Calculated properties

WOF$_{4}$ + TiCl$_{4}$ → WOClF$_{3}$ + TiCl$_{3}$F (gas-phase ligand exchange) / r²SCAN-D4//ωB97X-D3(BJ) (remark: not checked against measurements) / heat of reaction ΔH at 298 K 1.1 kJ mol⁻¹
the gas-phase oxidative addition Rh(C2H4)2(acac) + CH4 → RhH(C2H4)2(acac)(CH3), acac: acetylacetonate / ωB97M-V//ωB97X-D3(BJ) (remark: this method missed its lab check on transition metals' reaction enthalpies; a species has a lower, rearranged form) / heat of reaction ΔH at 298 K 106.4 kJ mol⁻¹ / Δ$_{r}$G(100 °C, 1 bar) 151.4 kJ mol⁻¹ / Δ$_{r}$G(200 °C, 1 bar) 163.6 kJ mol⁻¹ / Δ$_{r}$G(300 °C, 1 bar) 175.7 kJ mol⁻¹ / Δ$_{r}$G(400 °C, 1 bar) 187.6 kJ mol⁻¹
the gas-phase reaction Ta(N(CH3)2)5 + SiH3OH → Ta(N(CH3)2)4(OSiH3) + HN(CH3)2, second reactant: a molecular model of a lone silanol, in its smallest model; surface modeled: silica / r²SCAN-D4//ωB97X-D3(BJ) (remark: not checked against measurements) / heat of reaction ΔH at 298 K -82.1 kJ mol⁻¹
gas-phase protolysis Ru(C2H5)Cp(CO)2 + PH3 → Ru(PH2)Cp(CO)2 + C2H6 / PW6B95-D3(BJ)//ωB97X-D3(BJ) (remark: the same calculation in ωB97M-V missed its lab check on transition metals' reaction enthalpies) / heat of reaction ΔH at 298 K -97.0 kJ mol⁻¹
the gas-phase ligand exchange ZrF4 + BCl3 → ZrClF3 + BCl2F / CCSD(T)//ωB97X-D3(BJ) (remark: not checked against measurements) / heat of reaction ΔH at 298 K -38.5 kJ mol⁻¹
the gas-phase protolysis AlH(CH3)2 + PH3 → Al(CH3)2(PH2) + H2 / r²SCAN-D4//ωB97X-D3(BJ) / heat of reaction ΔH at 298 K -44.4 kJ mol⁻¹
protonolysis reaction Ti(CH$_{3}$O)I$_{3}$(g) + CH$_{3}$OH(g) → Ti(CH$_{3}$O)$_{2}$I$_{2}$(g) + HI(g) / r²SCAN-D4//ωB97X-D3(BJ) (remark: the same calculation in ωB97M-V missed its lab check on transition metals' reaction enthalpies) / heat of reaction ΔH at 298 K -13.0 kJ mol⁻¹
gas-phase protolysis Ru(dmpd)2 + HI → Ru(dmpd)I + Hdmpd, Hdmpd: 2,4-dimethyl-1,3-pentadiene, dmpd: 2,4-dimethylpentadienyl / r²SCAN-D4//ωB97X-D3(BJ) (remark: the same calculation in ωB97M-V missed its lab check on transition metals' reaction enthalpies) / heat of reaction ΔH at 298 K 51.5 kJ mol⁻¹
protonolysis reaction Ti(OH)$_{3}$Br(g) + H$_{2}$O(g) → Ti(OH)$_{4}$(g) + HBr(g) / ωB97M-V//ωB97X-D3(BJ) (remark: this method missed its lab check on transition metals' reaction enthalpies) / heat of reaction ΔH at 298 K 29.6 kJ mol⁻¹ / Δ$_{r}$G(100 °C, 1 bar) 31.1 kJ mol⁻¹ / Δ$_{r}$G(200 °C, 1 bar) 31.2 kJ mol⁻¹ / Δ$_{r}$G(300 °C, 1 bar) 31.2 kJ mol⁻¹ / Δ$_{r}$G(400 °C, 1 bar) 30.9 kJ mol⁻¹
formation of Ga(C$_{2}$H$_{4}$)(C$_{2}$H$_{5}$)$_{2}$ and HF from Ga(C$_{2}$H$_{5}$)$_{3}$ and a free F atom via gas-phase abstraction / ωB97M-V//ωB97X-D3(BJ) / heat of reaction ΔH at 298 K -188.4 kJ mol⁻¹ / Δ$_{r}$G(100 °C, 1 bar) -193.8 kJ mol⁻¹ / Δ$_{r}$G(200 °C, 1 bar) -195.9 kJ mol⁻¹ / Δ$_{r}$G(300 °C, 1 bar) -198.3 kJ mol⁻¹ / Δ$_{r}$G(400 °C, 1 bar) -200.8 kJ mol⁻¹
protonolysis reaction TiHBr$_{3}$(g) + H$_{2}$(g) → TiH$_{2}$Br$_{2}$(g) + HBr(g) / ωB97M-V//ωB97X-D3(BJ) (remark: this method missed its lab check on transition metals' reaction enthalpies) / heat of reaction ΔH at 298 K 175.5 kJ mol⁻¹ / Δ$_{r}$G(100 °C, 1 bar) 162.6 kJ mol⁻¹ / Δ$_{r}$G(200 °C, 1 bar) 158.8 kJ mol⁻¹ / Δ$_{r}$G(300 °C, 1 bar) 155.1 kJ mol⁻¹ / Δ$_{r}$G(400 °C, 1 bar) 151.3 kJ mol⁻¹
the gas-phase protolysis Rh(C2H4)2Cp + CH3C(O)OH → Rh(CH3C(O)O)(C2H4)2 + CpH / r²SCAN-D4//ωB97X-D3(BJ) (remark: the same calculation in ωB97M-V missed its lab check on transition metals' reaction enthalpies) / heat of reaction ΔH at 298 K 68.5 kJ mol⁻¹